DFT (r2SCAN) predicts that a neutral N vacancy in BeAl2SiN4 (Pc) (N-rich) has a ΔE_f of 6.14 eV. r2SCAN+rVV10 gives indium monotelluride (InTe) (R3m) a shear modulus of elasticity of 14 GPa and an elastic modulus of 34 GPa. r2SCAN+rVV10 gives Zn2SnSiN4 (Pna2_1) a mass per unit volume of 5.92 g/cc, an E_hull (compound itself excluded from the hull) of 11 meV per atom and a cohesive energy per atom of 4.43 eV atom⁻¹. DFT (r2SCAN) predicts that CuSi2P3 (Cmc21) has an atomic volume of 17.8 Å³ per atom. r2SCAN+U gives Ba3CuV4(PO4)8 (P1) (remark: the magnetic order is undecided) a magnetic moment per atom of 0.06 μB/atom. DFT (r2SCAN) gives NiMo4S8 (P6_3mc) a K_0 of 85 GPa. DFT (r2SCAN) predicts that Ti3Mo2Ru2 (R-3m) has a shear modulus of elasticity of 113 GPa and an elastic modulus of 289 GPa. DFT (r2SCAN) gives LiCd2InS4 (P2/m) a magnetic moment per atom of 0.00 μB/atom. DFT (r2SCAN) gives SnTa3S6 (P6_3/mcm) a magnetic moment per atom of 0.00 μB/atom. DFT (r2SCAN) gives Sr6ZrO8 (Fm-3m) an E_f of -3.16 eV atom⁻¹. r2SCAN+rVV10, harmonic gives SrIn2Se2 (R-3m) a minimum optical phonon frequency at q = 0 (r2SCAN, imaginary given as negative) of 59 cm⁻¹, a highest Γ-point phonon frequency without LO-TO splitting (r2SCAN) of 160 cm⁻¹, an ω_min at cell-doubling q-points (r2SCAN, negative if imaginary) of 37 cm⁻¹, a largest-magnitude imaginary frequency in the r2SCAN phonon spectrum (shown as negative, 0 if none) of 0 cm⁻¹, a phonon cutoff frequency from r2SCAN of 186 cm⁻¹ and a r²SCAN mean phonon frequency of 95 cm⁻¹. r2SCAN+rVV10 predicts that K2Ba9Sn3O4 (Cmmm) has a mass per unit volume of 5.15 g/cc, an E_hull (compound itself excluded from the hull) of 38 meV per atom, a cohesive energy per atom of 4.04 eV atom⁻¹ and a density of states at the Fermi level of 0.04 per eV per atom. the study of adsorption in HSE06 (starting from r2SCAN's structures) gives the (101) surface of La2Pd3Ga5 (Ibam) a HSE06-calculated hydrogen adsorption energy ΔE_H of -0.33 eV, a CO adsorption energy (HSE06) of -0.89 eV and a HSE06 adsorption energy of H relative to that of CO of 0.55 eV. DFT (r2SCAN) gives Ca15OsO16 (P4/mmm) a shear modulus of elasticity of 81 GPa and an elastic modulus of 200 GPa. DFT (r2SCAN) predicts that ZrTc4Ge2 (C2/m) has a mass per unit volume of 9.38 g/cc, a cohesive energy per atom of 5.73 eV atom⁻¹ and a density of states at the Fermi level of 0.693 per eV per atom. r2SCAN+rVV10 gives Cs2AuGa7 (R-3m) a mass per unit volume of 5.42 g/cc, an E_hull (compound itself excluded from the hull) of 119 meV per atom, a cohesive energy per atom of 2.79 eV atom⁻¹ and a density of states at the Fermi level of 0.28 per eV per atom. DFT (LDA) predicts that ScZr17Cu6Ga2Si28S3 (Amm2) has a magnetic moment per atom of 0.00 μB/atom. r2SCANh gives Ca7Ta16PoO48 (Fmm2) a calculated VBM–CBM gap of 1.56 eV. DFT (r2SCAN) predicts that Ac6AsS5 (C2/m) has an atomic volume of 29.2 Å³ per atom. r2SCAN+rVV10 predicts that Ba2SrLa5Ir2Ga10 (R-3m) has an area-averaged γ of the equilibrium crystal shape (ECS) of 0.74 J m-2, a relative area of the most exposed facet family in the Wulff construction of 54 %, a flatness of the minimum-surface-energy crystal shape of 2.42, a Wulff shape elongation of 1, an equilibrium morphology sphericity of 0.80 and an E_f of a 5 nm nanoparticle of -0.493 eV atom⁻¹. DFT (r2SCAN) predicts that VNi12AuZn2 (I4/mmm) has a magnetic moment per atom of 0.26 μB/atom. DD-r2SCANH gives TiSi2O6 (C2/c) a difference between the lowest direct and fundamental band gaps (E_dir − E_g) in DD-r2SCANH of 0.03 eV. DFT (r2SCAN) predicts that NaSbSe2 (Fd-3m) has an E_f of -0.72 eV atom⁻¹. evGW0 predicts that Zn8Ge3SiO16 (P2) has a calculated VBM–CBM gap of 4.83 eV. G0W0@r2SCAN gives BaSrO2 (R-3m) a calculated G0W0 band gap of 4.63 eV. DFT (r2SCAN) predicts that Tl3Nd3WO12 (R3) has an atomic volume of 14.7 Å³ per atom. DFT (r2SCAN) gives LiAgZn4Al2O8 (Pc) a calculated VBM–CBM gap of 1.77 eV. DFT (r2SCAN) gives a (310)-oriented surface of TaW7 (Im-3m) a surface energy of 4.01 J m-2. the study of adsorption in HSE06 (starting from r2SCAN+rVV10's structures) predicts that a (131)-oriented surface of Na2HfTe3 (C2/m) (slab: large) has a CO adsorption energy (HSE06) of -0.70 eV. r2SCAN+rVV10 gives Al2Te2Se (Cc) a shear modulus of elasticity of 20 GPa and an elastic modulus of 48 GPa. the study of adsorption in HSE06 (starting from r2SCAN's structures) predicts that a (100)-oriented surface of NdCuO3 (Pnma) has a HSE06-calculated hydrogen adsorption energy ΔE_H of -2.59 eV. r2SCAN+rVV10 gives a (001)-oriented surface of La32NTe23 (I-4) a surface energy of 0.88 J m-2.